{"compound": "Y6MoSb2", "space_group": "P-62m", "system": "(10-10) surface, 14.0 Å film", "method": "PET-MAD-S 1.6 (machine-learned potential)", "surface energy [J/m²]": 0.93}
{"compound": "monoclinic MoRu", "space_group": "C2", "system": "(1 0 0) surface plane, 14.0 Å film", "method": "DFT (r2SCAN)", "density of states within about 0.2 eV of the Fermi level [states/eV per atom]": 1.003}
{"compound": "oP10-CrB4", "system": "(0 0 1) surface plane, 8.5 Å film", "method": "DFT (r2SCAN)", "mean distance to the nearest neighbour [Å]": 1.764, "distance between the film's outermost nuclei [Å]": 6.890, "shortest distance between two atoms [Å]": 1.654}
{"compound": "galena (PbS)", "space_group": "Fm-3m", "system": "ruthenium at the lead position, 1 in 16", "method": "DFT (r2SCAN)", "substitution energy [eV]": 2.87}
{"compound": "trigonal SrRuTeO6", "space_group": "P312", "system": "fluorine at the oxygen position, 1 in 18", "method": "N12", "net spin moment of the cell [μB]": 5, "largest spin moment on one atom [μB]": 1.233}
{"compound": "orthorhombic GaAl2As3", "space_group": "Pmn21", "system": "(1 0 0) surface plane, 10.0 Å film", "method": "DFT-PBEsol", "ionization energy [eV]": 5.23}
{"compound": "tetragonal Mg4RhNi", "space_group": "I422", "system": "(1 0 0) surface plane, 9.3 Å film", "method": "DFT (r2SCAN)", "work function [eV]": 3.45}
{"compound": "hexagonal Sc2CoAl3", "space_group": "P63/mmc", "system": "neutral aluminum on the cobalt site, 36-atom cell", "method": "hybrid DFT (HSE06)", "density of states within about 0.4 eV of the Fermi level [states/eV per atom]": 0.426}
{"compound": "Ti2CoAl", "space_group": "R3m", "system": "(11-20) surface, 5.7 Å film", "method": "EAM (force field)", "surface energy [J/m²]": 1.45}
{"compound": "monoclinic GaAl2PSb2", "space_group": "Cm", "system": "(0 1 0) surface plane, 8.4 Å film", "method": "DFT (r2SCAN)", "ionization energy [eV]": 5.25}
{"compound": "tetragonal ScCuOS", "space_group": "P4/nmm", "system": "(1 0 1) surface plane, 16.5 Å film", "method": "DFT (LDA)", "electron affinity [eV]": 3.40}
{"compound": "rhombohedral Ga8As3PSb4", "space_group": "R-3m", "method": "MACE-MPA-0 (machine-learned potential)", "elastic Debye temperature [K]": 235.5}